Simulation summary

PBEsol run on KAlGeO4 [No. 82], in the KAlSiO4 lattice finished: lowest optical-branch frequency at the BZ center (negative for an imaginary mode) = 106.6 1/cm, mean clamped-ion dielectric constant = 2.615, n_avg (long-wavelength limit, mean over directions) = 1.617, Δn (ne − no) = -0.007
PBEsol run on B7N4P3 [No. 119] finished: average electron effective mass = 0.32 m_0